Computed values

r²SCAN run on amorphous gallium-zinc oxide (1:2 Ga:Zn), 84 O atoms, defect-free quenched configuration #7 (remark: not checked against measurements; a learned potential made the glass) finished: standard deviation over atoms of the initial-state O 1s shift = 0.41 eV, lowest initial-state O 1s binding-energy shift (relative to their mean) = -0.96 eV, highest initial-state O 1s binding-energy shift (relative to their mean) = 1.23 eV